{"compound": "C18H26Lu2N2O20", "space_group": "P-1", "method": "r²SCAN+rVV10", "computed band gap [eV]": 3.69}
{"compound": "CsAcMo2O8", "space_group": "P-3m1", "method": "r²SCAN", "shortest Mo–O bond length [Å]": 1.72, "shortest Ac–O bond length [Å]": 2.49, "shortest Cs–O bond length [Å]": 3.26}